Computed values

Compound, Symmetry, Case, Method, Remark, Result
NaCl-type Al₀.₇₅Sc₀.₂₅N with calcium substituting for 6.25% of the cations and charge-balancing vacancies at 2.08% of the nitrogen positions, -, "stress-free, one quasi-random Al33Sc12Ca3N47 cell", r²SCAN+rVV10, this method missed its lab check, E − Ewz 145.1 meV per formula unit
hydroxylated m-ZrO₂(1̄11) with 4.5 bridging OH/nm², -, "reaction O-H* + MoCl5 → O-MoCl4* + HCl at a full inhibitor layer of aniline (bound by aniline + OH* → C6H6N* + H2O; 2.3 per nm²), 1.33 nm² cell", rev-vdW-DF2//r²SCAN+rVV10, not checked against measurements, "ΔE, separated reactants → adsorbed products -0.63 eV"
gas-phase reaction Hf(SMe)4 → Hf(SMe)3 + SMe, -, -, a collision-limit estimate on ωB97M(2)//PBE0-D3(BJ), not checked against measurements, common logarithm of an upper bound on the high-pressure-limit rate constant in s⁻¹ at 200 °C -24.0; common logarithm of an upper bound on the high-pressure-limit rate constant in s⁻¹ at 300 °C -16.4; common logarithm of an upper bound on the high-pressure-limit rate constant in s⁻¹ at 400 °C -11.1
BP, F-43m, "Mg on B's site at the coherent twin boundary on (111), a rotation twin, charge -1, relative to its site in the bulk on the polar fault's lower-energy side", HSE06 on r²SCAN geometries (VASP), not checked against measurements; uncertain by about 0.005 eV from the potential step across the fault, site energy at 1.0 Å from the fault center toward the anion face (hexagonal stacking) -0.090 eV; site energy at 1.6 Å from the fault center toward the cation face (cubic stacking) -0.191 eV
Si(110) with a monolayer of F (one on each outermost Si atom), -, "etch step (*Si)(*SiF)2SiF + H2O(g) → (*Si)(*SiF)SiF(OH) + *SiHF (H2O breaking the Si-Si chain bond), 1.25 nm² cell", transition-state theory on RPBE//r²SCAN+rVV10, r2SCAN+rVV10 missed its lab check on barriers, "log₁₀[r(1 Torr, 25 °C)/s⁻¹] for reaction from the gas phase (r per free site) -47.3; log₁₀[r(1 Torr, 250 °C)/s⁻¹] for reaction from the gas phase (r per free site) -25.9; log₁₀[r(1 Torr, 600 °C)/s⁻¹] for reaction from the gas phase (r per free site) -14.3"
glassy InGaZnO₄, -, "O atom (bonded to 1 In, 1 Ga and 1 Zn at 1.89 to 2.02 Å), defect-free, quenched sample 7", r²SCAN with semicore states, such values missed their lab check; a learned potential made the glass, ¹⁷O NMR quadrupolar coupling parameter C_Q 4.92 MHz
amorphous 2:1:1 indium-gallium-zinc oxide, -, "O atom (bonded to 2 In, 1 Ga and 1 Zn at 1.85 to 2.65 Å), defect-free, quenched sample 6", LAK on r²SCAN geometries, such values missed their lab check; a learned potential made the glass, ¹⁷O NMR quadrupolar coupling parameter C_Q 3.41 MHz
PdI(g) + e⁻ → Pd⁻(g) + I(g), -, -, B2GP-PLYP-D3(BJ)//ωB97X-D3(BJ), "not checked against measurements; includes a large, rough spin-orbit shift", thermochemical threshold Eth(0 K) 1.54 eV